[r2SCAN+rVV10] Cs2TlInBr6 (P21/c): EFG Vzz (Cs) = 2.84 ×10²¹ V/m², ηQ(Cs) = 0.89, abs(CQ) for Cs = 0.236 MHz, highest NQR transition frequency for Cs = 0.046 MHz, EFG Vzz (Tl) = -1.30 ×10²¹ V/m², ηQ(Tl) = 0.44
[r2SCAN+U] AgFeF4 (Pmna, no. 53): EFG Vzz (Ag) = -12.0 ×10²¹ V/m², ηQ(Ag) = 0.08, EFG Vzz (Fe) = -6.38 ×10²¹ V/m², ηQ(Fe) = 0.26